Computed values

Q: What does r²SCAN give for NiScPa2S5 (nickel scandium protactinium sulfide) [Cmc21]?
A: The worst-axis ρ0λ is 230 ×10⁻¹⁶ Ω m² and the transport spin polarisation is 0.0 %.